Simulation summary

Rh7Ba3B2 in No. 12, neutral rhodium monovacancy (V_Rh) (6-fold site), calculated in a cell of 36 atoms
functional: DFT (PBEsol)
mean density of states in a window of roughly ±0.4 eV centred on E_F: 0.836 states/eV per atom

TiRhSi in Pnma, (100) surface, 6.2 Å film
functional: DFT (PBEsol)
work function: 3.08 eV

CaSr2O3 in No. 164, rubidium-for-strontium substitution (Rb_Sr), 1/8 substitution
functional: r2SCAN meta-GGA
calculated largest gap near E_F: 3.804 eV
calculated HOMO-LUMO energy gap ΔE_HL: 0.000 eV

InPd2Y2, film, in (100) orientation,, ~8 Å thick, outermost Pd replaced by Cu
functional: HSE06 hybrid DFT
work function: 3.33 eV

Mg6S4TeSe in No. 1
functional: r2SCAN meta-GGA
calculated electronic band gap: 3.16 eV

D019 AlTi3, tungsten-for-aluminum substitution (W_Al), 1/6 substitution
functional: rev-vdW-DF2
remark: doubtful: it includes the strain energy of another functional's geometry
substitution energy: 1.95 eV

Al3Ni4Hf in No. 166, neutral nickel monovacancy (V_Ni) (next to 5 Al, 3 Hf and 6 Ni), 32-atom host supercell, chemical potentials taken from the elemental phases
functional: DFT (PBEsol)
formation energy: 1.05 eV

SnNb4C2P in No. 187, indium-for-tin substitution (In_Sn), 1/4 substitution
functional: MS1
mean density of states in a window of roughly ±0.4 eV centred on E_F: 0.409 states/eV per atom

Cd2ZnBe3Se3Te3 (10-10) surface in No. 157, 18.3 Å thin film
functional: sX-LDA
calculated E_g (direct): 2.256 eV

ZnSr2Si2O7 in No. 113, indium-for-zinc substitution (In_Zn), 1/4 substitution
functional: HSE06 hybrid DFT
substitution energy: 2.63 eV

FeNi3Ga12 in Amm2
functional: DFT-LDA
remark: doubtful: it includes the strain energy of another functional's geometry
heat of formation: -0.26 eV per atom

Mg5Si3 in I4/mcm, Pb substituting for Mg (5-fold site), 1 in 40
functional: r2SCAN meta-GGA
substitution energy: 0.92 eV

Al5In2Sb7 in No. 119, neutral indium monovacancy (V_In), calculated in a cell of 28 atoms
functional: r2SCAN meta-GGA
max. atomic spin moment m_s: 0.097 μB

Ni3Mo (10-10) surface in No. 194, 8.7 Å thin film
functional: DFT (PBEsol)
γ_surf: 2.65 J/m²

CsKS in P4/nmm
functional: HSE06 hybrid DFT
calculated largest gap near E_F: 3.307 eV
calculated HOMO-LUMO energy gap ΔE_HL: 3.307 eV

Ag4PdMg5, film, in (101) orientation,, approximately 13 Å thick, {510} in cubic notation, with lithium replacing the outermost silver
functional: HSE06 hybrid DFT
mean density of states in a window of roughly ±0.2 eV centred on E_F: 0.276 states/eV per atom

4H-ZnS in P63mc, Pt substituting for Zn (site 1 of 2), 1 in 16
functional: DFT (PBEsol)
remark: doubtful
net spin magnetization integrated over the cell: 0.200 μB
max. atomic spin moment m_s: 0.071 μB

PtY2 (001) surface in No. 62, 8.7 Å thin film
functional: HSE06 hybrid DFT
work function: 2.72 eV

Hf2ZrS4Se2, neutral S vacancy (site 3 of 4) in a sheet, 27-atom cell
functional: DFT-LDA
calculated largest gap near E_F: 1.092 eV
calculated HOMO-LUMO energy gap ΔE_HL: 0.000 eV

body-centered cubic Au
functional: r2SCAN meta-GGA
mean density of states in a window of roughly ±0.4 eV centred on E_F: 0.260 states/eV per atom

MgBe3Cd2Se6 in P1
functional: SevenNet-l3i5 (machine-learned potential)
Voigt–Reuss–Hill shear modulus: 22.08 GPa
Hill-averaged Young's modulus: 58.32 GPa
largest normal-mode wavenumber at the simulation cell's Brillouin-zone center: 509.6 cm-1
E_mix (ref. Be2CdSe3 and Mg2CdSe3, both Cc): 17.31 meV per atom
isotropic Poisson ratio (VRH): 0.321
aggregate compressional wave velocity V_P: 4.269 km s⁻¹

Rh2LaP2 in No. 154, neutral phosphorus self-interstitial (P_i), 30-atom host supercell, chemical potentials taken from the elemental phases
functional: r²SCAN+SOC
remark: doubtful: it includes the strain energy of another functional's geometry
formation energy: 1.55 eV

ordered Ga0.5Al0.5As0.25Sb0.75 in No. 8
functional: PET-MAD-S 1.6 (machine-learned potential)
remark: without LO-TO splitting
highest Γ-point phonon frequency: 344 cm-1

CuAg2SbS4 in No. 121, arsenic-for-sulfur substitution (As_S), 1/16 substitution
functional: DFT (PBEsol)
mean density of states in a window of roughly ±0.4 eV centred on E_F: 0.320 states/eV per atom